First-principles data

Q: What does r2SCAN give for a neutral Au-on-Sb antisite (10-fold site) in Au7Sb3 (P-1) (30-atom cell)?
A: The DOS near EF (about ±0.4 eV) is 0.360 states/eV per atom.

Q: What does TM give for a Ti_Hf center in HfNiPtZn (F-43m) (12.5% Ti substitution)?
A: The DOS near EF (about ±0.4 eV) is 0.623 states/eV per atom.

Q: What does rSCAN give for Pd3Cu4 (R-3) (remark: doubtful)?
A: The DOS near EF (about ±0.4 eV) is 0.452 states/eV per atom.

Task: estimate the HSE12s result for C4MoTa2W (P3m1).
Answer: DOS near EF (about ±0.4 eV) 0.395 states/eV per atom